{"formula": "TaWRu₄Rh₂", "sg": "No. 12", "xc": "HSE06", "calculated E_g [eV]": 0.00}
{"formula": "ordered WS₁.₅Se₀.₅", "sg": "No. 156", "xc": "HSE06+D3(BJ)", "calculated E_g [eV]": 1.49}